The (11-2) surface of Be8Sn8SbAs12P3 in C2 was studied in r2SCAN (remark: may be polar), where its surface energy equals 0.89 J/m2.
MgBa3Si2O8 in C2/c, #15 was studied in r2SCAN, where its net magnetic moment equals 0.00 μB/atom.
Nb3Cu2 in I4/mmm was studied in r2SCAN, where its shear modulus equals 59 GPa and its Young's modulus equals 158 GPa.
Within PET-MAD, on a structure that it relaxed and DFT didn't, the (001) Ru2Y2Si surface in Immm, #71 is found to have an adsorption energy of CO by a learned potential, which relaxed the structure of -1.09 eV.
Within r2SCAN, Co2Fe7Lu3 in R-3m, #166 is found to have a volume of 14.9 Å³/atom.
Within r2SCAN, against HSE06's band edges, Mg on Bi's site in La4Bi2O9 in P1 is found to have a defect's acceptor level, above the valence-band top of 0.90 eV and a defect's deepest level, from the nearer band edge of 0.90 eV.
The (110) surface of Fe7Pd6 in Pbam was studied in RPBE, where its adsorption energy of H by RPBE equals -0.41 eV, its adsorption energy of S by RPBE equals -1.654 eV and its adsorption energy of H less that of S by RPBE equals 1.25 eV.
Ca3As4 in Fdd2, #43 was studied in r2SCAN+rVV10, where its formation energy equals -1.12 eV/atom.
Within the study of a defect (r2SCAN, along one configuration coordinate), a Ru substitutional on Ni (Ru_Ni) in Ni3Mg2O8 in C2/m, #12 is found to have a width of the defect's emission band at half its height, at 300 K of 0.29 eV and a defect's Huang-Rhys factor of 3.0.
Within HSE06, InSbS in C2/m, #12 is found to have a computed least direct gap of 1.89 eV and a computed band gap with spin-orbit coupling of 1.34 eV.
Within r2SCAN+rVV10, BiAu2Er5 in I4/mcm, #140 is found to have a volume of 25.5 Å³/atom.
Within PBEsol, the (001) MoYC2 surface in Pnma, #62 is found to have a surface energy of 1.98 J/m2.